{"compound": "ordered Ga₀.₅Al₀.₅As₀.₅Sb₀.₅", "space_group": "No. 156", "method": "DFT (PBEsol)", "remark": "without LO-TO splitting", "highest zone-center phonon frequency [cm-1]": 355}
{"compound": "YScAlN₃", "space_group": "No. 12", "system": "at 6 GPa", "method": "DFT (PBE)", "mean electron effective mass [m_e]": 0.29}